Computed values

vacancy-ordered double perovskite Cs2TeBr6 (space group #225)
functional: r²SCAN
static relative permittivity: 7.4

Hf4TaSe5Te5 (space group #156)
functional: r2SCAN-L
DOS near EF (about ±0.4 eV): 0.291 states/eV per atom

MoSn3S6Se2 (space group #12)
functional: GGA-PBEsol
enthalpy of formation: -0.38 eV per atom

AgCuPS4 (space group I-4), +1.5% biaxial strain in the (001) plane, other dimensions held
functional: MACE-MPA-0 (machine-learned potential)
E(ε) − E(0): 1.871 meV atom⁻¹
average in-plane stress (tensile positive): 0.895 GPa

Mg7Se5Te2 (space group #160), +2% [11-20] uniaxial strain, lateral dimensions fixed
functional: mBEEF
calculated E_gap: 2.52 eV

TmZnSn (space group #194), keeping the TmZnAl lattice
functional: HSE
net magnetic moment μ: 0.34 μB/atom

MgHfPtZn (space group #131)
functional: GGA-PBEsol
calculated E_gap: 0.00 eV

Rb2SrSn2Se4 (space group #12)
functional: r²SCAN
effective mass of electrons: 0.33 mₑ

CuMnS2 (space group #194)
functional: r²SCAN
DOS near EF (about ±0.2 eV): 0.478 states/eV per atom
spin polarisation near the Fermi level: 36.47 %
largest single-site spin moment (m_max): 3.406 μB

Sr2LaTaO6 (space group #12)
functional: MACE-MPA-0 (machine-learned potential)
bulk modulus: 121 GPa

La5Nb2O12 (space group C2/m), +2.25% uniaxial strain along [100], other dimensions held
functional: r²SCAN
average nearest-neighbor distance: 2.216 Å
shortest La nearest-neighbour distance: 2.432 Å
longest La bond length in the first coordination shell: 2.576 Å

Lu3Cu3SeS5 (space group #157)
functional: r²SCAN
directional harmonic mean hole mass ⟨1/mh*⟩⁻¹: 0.544 mₑ